Computed values

Calculations on HfO2 (P21/c) (baddeleyite structure, axes a < b < c, β = 100°, in compression along [010], other stresses relaxed) with r²SCAN (remark: past the first instability in r2SCAN) yield a minimum phonon frequency over q-points commensurate with a small supercell at a compressive strain of 10% (excluding acoustic modes at Γ, imaginary given as negative) of 2.38 THz.
With r2SCAN+rVV10, we obtain for the reaction H(g) + Cl* → HCl(g) (abstraction by a radical) at a surface Si atom on Cl-covered Si(001)-2×1 (in-plane supercell area 2.36 nm²) a transition-state interatomic distance of the H–Cl bond made in the reaction of 1.69 Å, a transition-state interatomic distance of the Si–Cl bond broken in the reaction of 2.20 Å and a lower bound on the magnitude of the imaginary frequency at the transition state of 691 cm^-1.
Calculations on HfAu (P4/nmm) (r2SCAN structure) with r2SCAN + spin-orbit coupling yield a (ρ₀λ)_a, constant mean free path of 12.4 ×10⁻¹⁶ Ω m², a c-axis ρ₀λ figure of merit in the constant-mean-free-path approximation of 25.1 ×10⁻¹⁶ Ω m² and a resistivity scaling figure of merit ρλ (constant-λ approximation, from orientation-averaged σ) of 14.9 ×10⁻¹⁶ Ω m².
Calculations on a Si vacancy (V_Si) near the interface of a coherent Si₀.₇₅Ge₀.₂₅ film on Si(001) (3.4 Å from interface 1 into the Si, bonded to 4 Si atoms) with r²SCAN (remark: one site in one model; a nearby site is lower; a lower state of another sort isn't counted; the same calculation in HSE06 missed its lab check) yield a trap energy ET − EV for the 0/-1 transition, with respect to the Si₀.₇₅Ge₀.₂₅ valence band of 0.27 eV.
Calculations on the reaction Al* + F* + SiI4(g) → AlI* + SiFI3(g) at a top Al atom (originally bonded to 3 F and 3 O) on fluorinated α-Al₂O₃(0001), θ(F) = 10.2 nm⁻² (1.37 nm² cell of a rebuilt version of the surface) with HSE06-D3(BJ)//r2SCAN+rVV10 (remark: not checked against measurements; the starting site has a lower form; the surface has many rebuilt forms, and lower ones may exist) yield a reaction energy of the ligand's uptake of -0.37 eV.
Calculations on decomposition of adsorbed Co(C₂H₄)Cl to adsorbed CoCl and adsorbed C₂H₄ on the Co(0001) surface with optB88-vdW//rev-vdW-DF2 (remark: the same calculation in rev-vdW-DF2 missed its lab check) yield an ETS − EIS, with the adsorbed reactant as initial state of 0.30 eV.
With HSE, we obtain for missing O atom with 2 H atoms added, near the boundary of amorphous Al₂O₃ on amorphous InGa₃Zn₂O₈ (4.9 Å from interface 1 on the amorphous InGa₃Zn₂O₈ side) (remark: one site in one model; the passivant doesn't stay bonded at the defect; not checked against measurements) a passivation energy gain relative to 2 free H atoms (positive = bound), for the Fermi level at EC in a-InGa₃Zn₂O₈ of 5.08 eV.
Calculations on a C atom (in CH3Zn; bonded to 3 H and Zn) of reacted ZnMe2 (split into CH3Zn (on O) and CH3 (on In)) on clean a-InGaZnO₄ slab (at a coverage of 0.86/nm²) with PBEsol ΔSCF on r2SCAN+rVV10 geometries (remark: its lab check passed, but had no case like this; one small patch, and a learned potential made the glass; other products may be lower) yield a C 1s binding energy (referenced to the vacuum level of the adsorbate-free surface, calibrated to one measured line) of 288.89 eV.
With HISS, we obtain for a Si dangling bond (backed by two N and one O) with added SH near the interface of Si4O5N2 on Si(001) (1.9 Å into the amorphous Si4O5N2 from interface 1) (remark: one site in one model; shallow levels aren't counted; a lower structure may be missing) a stable charge q for EV ≤ EF ≤ EC of Si of 0.00 e.
With LAK on r2SCAN geometries, we obtain for an O atom (bonded to 2 Ga and 1 Zn at 1.79 to 1.96 Å) in amorphous GaZnO_x (Ga/Zn = 2/1) (non-defective cell, melt-quench realization 1) (remark: such values missed their lab check; a learned potential made the glass) a C_Q(¹⁷O) of 5.50 MHz.
With optB88-vdW//r2SCAN+rVV10, we obtain for the reaction [C2H3O2]* + Zr(NMe2)4 → NMe2* + [C2H3O2]Zr(NMe2)3* (Zr(NMe2)4 = tetrakis(dimethylamido)zirconium) at a full inhibitor layer of acetic acid (bound by AcOH + OH* → C2H3O2* + H2O; 4.5 per nm²), less one molecule per cell, on hydroxylated monoclinic ZrO₂ (-111) surface with a bridging OH density of 4.5 nm⁻² (in-plane cell area 1.33 nm²) (remark: not checked against measurements; in the adsorbed product the ligand only bridges to the surface) a final-state energy with products adsorbed, relative to reactants at infinite separation of -0.76 eV.
Calculations on the gas-phase reaction cyclo[CH2CH2CH2CH2CH2] → cyclo[CH2CH2CH2CHCH] + H2 with r2SCAN-D4//PBE0-D3(BJ) (remark: the same calculation in ωB97M-V missed its lab check on main-group barriers) yield a ΔH‡_298 (single step) of 463.2 kJ/mol.
Calculations on interstitial N in AuAl2 (Fm-3m) (another low site, N next to 3 Al and 1 Au, 1.51 Å from the nearest ideal Al site) with r²SCAN (remark: not checked against measurements) yield a ΔE without ZPE vs. the lowest-energy r2SCAN site (N next to 4 Al and 1 Au) of 0.07 eV.
Calculations on Zn on Nb's site at the 1/2⟨111⟩ edge dislocation in Nb (Im-3m) (Burgers vector 1/2⟨111⟩, line along ⟨112⟩, glide plane (110), one defect per 8.0 Å of line) with GGA-PBEsol yield a nearest-neighbor distance of Zn in the bulk of 2.83 Å and a Löwdin atomic charge on Zn (bulk) of 1.07 e.
Calculations on a suspended 0.8 nm diameter [110]-oriented nanowire of RuAl (Pm-3m) (longitudinal transport at 300 K, one 16-atom Al₈Ru₈ unit per period) with RPBE on rescaled r2SCAN geometries (remark: not checked against measurements) yield a ballistic conductance for a Fermi level shift of -0.2 eV of 5.18 G₀, a ballistic conductance for a Fermi level shift of -0.1 eV of 5.42 G₀, a ballistic conductance for a Fermi level shift of +0.1 eV of 5.81 G₀ and a ballistic conductance for a Fermi level shift of +0.2 eV of 6.73 G₀.
With r2SCAN+rVV10, we obtain for the reaction Si-N + CH3OH → Si-OCH3 + H-N of one molecule with one Si-N bond in a-SiCN:H with 39 at.% H (modeled as Si₃₆N₂₂C₂₈H₅₄) (at one 1.72 Å bond picked as typical, with the attacked Si bonded to 2 N and 2 C, and the leaving N to 3 Si at angles of 113° and 121° to the bond, in the product) (remark: the glass is a bond-switching model; the attacked bond doesn't fully break) a Bader charge on Si at the site of attack of 2.98 e, a QTAIM charge of the leaving N atom of -1.98 e, a partial charge (Bader) on the molecule's O of -1.36 e and a QTAIM charge of the transferred H atom of 0.41 e.
With B2GP-PLYP-D3(BJ)//ωB97X-D3(BJ), we obtain for the removal of one oxygen atom from an isolated WOCl₄ molecule to leave WCl₄ (remark: not checked against measurements) a BDE at 0 K of 6.39 eV.
With r²SCAN, we obtain for zinc blende Ga₀.₇₅Sc₀.₂₅N doped with 16.7% Gd on the cation sites (zero pressure, one Ga₂₈Sc₁₂Gd₈N₄₈ SQS) (remark: not checked against measurements) a relative energy with respect to the wurtzite phase of 72.3 meV per formula unit.
Calculations on the exchange of a solute Si atom with a neighboring Al vacancy in Al (Fm-3m) (d = 2.83 Å, Δ(x, y, z) = (0, 0.5, 0.5) in fractional coordinates) with GGA-PBEsol (remark: not checked against measurements) yield an energy barrier Eb of 0.55 eV.
Calculations on the removal of one surface atom as TiF4(g) on initially bare (100) surface of TiN after replacing 5.6 N per nm² with 3 F each (0.71 nm² slab cell) with RPBE//r2SCAN+rVV10 (remark: not checked against measurements; a rebuilt layer, which a real surface needn't reach; an upper bound) yield a lowest removal energy found among the sites, with any ligands supplied by the surface of 0.69 eV.
Calculations on boron trapped by the tantalum vacancy in TaN (P-6m2) (B adjacent to 2 N) with r²SCAN yield a q_Bader(B) of 1.25 e and a QTAIM atomic basin volume of B of 5.1 Å^3.
With r2SCAN+rVV10, we obtain for polar orthorhombic (Pca2_1) Hf₀.₅Zr₀.₅O₂, La on 12.5% of cation sites, Ce on 6.25% of cation sites, compensating O vacancies on 3.12% of O sites (zero pressure, one Hf₁₃Zr₁₃La₄Ce₂O₆₂ SQS) (remark: the polar phase is strongly distorted) an effective coordination number (ECN) of La of 7.1, an average bond distance of La to its bonded neighbors of 2.425 Å, an effective coordination number (ECN) of Hf of 6.6, an average bond distance of Hf to its bonded neighbors of 2.136 Å, an effective coordination number (ECN) of Zr of 6.4 and an average bond distance of Zr to its bonded neighbors of 2.139 Å.
With RPBE, we obtain for Sb substituting for Si at the Σ11 (113)[1-10] symmetric tilt grain boundary in fluorite CoSi2 (one solute atom per 0.94 nm²) (remark: not checked against measurements; the fracture surfaces are metastable) an effect of solute on work of separation, per solute atom, Rice-Wang (positive = cohesion-enhancing, negative = embrittling), without solute rearrangement to other surface sites of -0.96 eV.
Calculations on thermal ALD of Ir on Ir(111) from Ir(Me-amd)(CO)2, then CH3CH2I, then H2 (doses: 10 Pa for 2 s then 100 Pa for 10 s then 100 Pa for 10 s, with 5 s purges, Me-amd: N,N'-dimethylacetamidinate) with a mean-field microkinetic model on r2SCAN+rVV10//rev-vdW-DF2 (worse than guessing on published processes) (remark: this model missed its lab check; the model has no sink for the precursor's carbon, so any that stays limits growth; no sign that the precursor is stable; the window has gaps) yield an upper edge of the ALD window within the scanned range of 50 to 400 °C of 325 °C.